Calculated properties

At the DD-RSH-CAM level, a H interstitial in romarchite (SnO) (remark: a further charge may be stable; this method missed its lab check) shows a highest stable charge state of 1 e and a lowest charge state that is stable of 0.00 e.
According to DD-RSH-CAM, Re at the Sc position in ordered Sc<sub>0.125</sub>Al<sub>0.875</sub>N (space group Cm, no. 8) (ordered alloy) (remark: the carriers may be the host's own; a charge may not be stable) has a highest stable charge state of 4 e.
According to DD-RSH-CAM, Hf on Al's site in Al7BN8 (space group Cm) (an ordered alloy, on the 4b site with 4 N neighbours at a mean 1.90 Å) (remark: a lower state may be missing; this method missed its lab check) has a highest stable charge state of 1 e.
According to DD-RSH-CAM, interstitial H in ZnTe (space group F-43m) (remark: this method missed its lab check) has a highest stable charge state of 1 e and a lowest charge state that is stable of -1 e.
According to HSE06, S at the P position in zinc blende AlP (space group F-43m, no. 216) (remark: a further charge may be stable; this method missed its lab check) has a highest stable charge state of 1 e and a lowest charge state that is stable of 0.00 e.
At the r2SCAN with HSE06 band edges level, an O interstitial in alpha-Si<sub>3</sub>N<sub>4</sub> (remark: a lower state may be missing; a further charge may be stable) shows a highest stable charge state of 1 e and a lowest charge state that is stable of -2 e.
At the DD-RSH-CAM level, Sn at the Y position in YAl<sub>3</sub>N<sub>4</sub> (space group Cm, no. 8) (ordered alloy) (remark: a lower state may be missing; a further charge may be stable; this method missed its lab check) shows a highest stable charge state of 1 e and a lowest charge state that is stable of 0.00 e.
According to DD-RSH-CAM, a W interstitial in sinoite (Si<sub>2</sub>ON<sub>2</sub>) (remark: a lower state may be missing; a charge may not be stable; a further charge may be stable; the carriers may be the host's own; this method missed its lab check) has a highest stable charge state of 4 e.